{"compound": "GaAl4As4P", "space_group": "R3m", "method": "MACE-MPA-0 (machine-learned potential)", "B_0 [GPa]": 84}
{"compound": "PtZrS2Se2", "system": "nanosheet, +3% uniaxial strain along a shortest lattice vector", "method": "HSE06@PBE", "theoretical smallest valence-to-conduction band gap at the same k-point [eV]": 1.768}
{"compound": "monoclinic GaInN2", "space_group": "No. 8", "system": "+1% uniaxial strain along [001]", "method": "GFN1-xTB (tight binding)", "elastic strain energy [meV atom⁻¹]": 0.409, "uniaxial stress (tension positive) [GPa]": 0.892}
{"compound": "NiAg2In", "space_group": "P3m1", "method": "DFT-PBEsol", "remark": "without LO-TO splitting", "top zone-centre optical mode [1/cm]": 236}
{"compound": "cubic Pt2La2O7", "space_group": "No. 227", "method": "DFT-PBEsol", "theoretical smallest valence-to-conduction band gap at the same k-point [eV]": 1.262}
{"compound": "monoclinic BiMgSbSe4", "space_group": "No. 12", "system": "+2% uniaxial strain along [100], other dimensions held", "method": "MACE-MPA-0+D3(BJ) (machine-learned potential)", "elastic strain energy [meV atom⁻¹]": 1.947, "uniaxial stress (tension positive) [GPa]": 1.166}
{"compound": "LiCrRu2", "space_group": "Fm-3m", "system": "+0.5% biaxial strain in the (001) plane", "method": "PET-MAD-S 1.6 (machine-learned potential)", "remark": "without LO-TO splitting", "top zone-centre optical mode [1/cm]": 506}
{"compound": "orthorhombic AlBN2", "space_group": "No. 26", "system": "+3% uniaxial strain along [100], other dimensions held", "method": "DFT-PBEsol", "remark": "doubtful", "m_e* [m₀]": 0.68}
{"compound": "AlSc2N3", "space_group": "Immm", "system": "-0.5% uniaxial strain along [001]", "method": "DFT-PBE", "mean atomic volume [Å³/atom]": 10.6}
{"compound": "tetragonal Ni3Co3Fe2", "space_group": "No. 115", "system": "-1.6% biaxial strain in the (001) plane", "method": "MEAM (force field)", "elastic strain energy [meV atom⁻¹]": 5.080, "mean in-plane stress σ_∥ (positive = tensile) [GPa]": -4.645}
{"compound": "rhombohedral AlAgSSe", "space_group": "No. 160", "method": "DFT-PBE", "B_0 [GPa]": 48}
{"compound": "monoclinic AlGa3N4", "space_group": "No. 8", "method": "DFT (LDA)", "mean atomic volume [Å³/atom]": 10.9}